Computed values

VNbO₅(0 1 0) surface [P2₁/m, monoclinic], d_slab = 3.7 Å
functional: r2SCAN meta-GGA
surface energy: 0.6 J/m²

Zr4GeC2S [P-6m2], (11-20) surface, 5.0 Å film
functional: WC
work function: 2.9 eV

AlCu₂Co₂ [I4/mmm, tetragonal]
functional: DFT (PBEsol)
net moment: 0.3 μB per atom

ZnPtSr(11-20) surface [P-6m2, hexagonal], d_slab = 8.6 Å
functional: r²SCAN+rVV10
work function: 3.2 eV

SnPb₂S₃, film, in (100) orientation,, roughly 8 Å in thickness, a {110} face of the cubic parent, outermost lead substituted with mercury
functional: r²SCAN+rVV10
electron affinity: 4.6 eV

Bi₂In₃ScO₄ [Amm2, orthorhombic]
functional: r2SCAN meta-GGA
computed band gap: 0.0 eV

Y3FeAl3Sn2 [P-62m], (10-10) surface, 12.4 Å film
functional: mBEEF
remark: doubtful: it includes the strain energy of another functional's geometry
surface energy: 1.1 J/m²

MoNb₃As₆ [Cm, monoclinic]
functional: HSE06 hybrid DFT
remark: doubtful: it includes the strain energy of another functional's geometry
energy of formation: -0.5 eV per atom

Ga₂LaSr(0 1 0) surface [P2₁/m, monoclinic], d_slab = 8.7 Å
functional: HSE06 hybrid DFT
remark: doubtful: it includes the strain energy of another functional's geometry
surface energy: 0.9 J/m²

Pb₄Sr₂I₅Br₇ [Pm, monoclinic]
functional: TASK
mean electron mass: 0.65 electron masses

Ta4GaGeC2 [P-6m2], V substituting for Ta (site 2 of 2), 1 in 16
functional: HSE06 hybrid DFT
density of states within about 0.4 eV of the Fermi level: 0.319 states/eV per atom

RuAgF6 [P-31c], Fe substituting for Ru, 1 in 6
functional: r2SCAN meta-GGA
net spin moment of the cell: 18 μB
largest spin moment on one atom: 2.991 μB

Ni₄MnSi₅Ge [Cm, monoclinic]
functional: HSE06 hybrid DFT
density of states within about 0.4 eV of the Fermi level: 0.258 states/eV per atom
spin polarisation near the Fermi level: -14.91 %
largest spin moment on one atom: 4.309 μB

Co₂FeB [Pna2₁, orthorhombic]
functional: DFT (PBEsol)
energy of formation: -0.2 eV per atom

luzonite Cu₃AsS₄, Ni substituting for As, 1-in-5 replacement
functional: r2SCAN meta-GGA
substitution energy: -0.3 eV

Os₂Mn₂VTa₃ [I4mm, tetragonal]
functional: RPA@r²SCAN
energy of formation: -0.3 eV per atom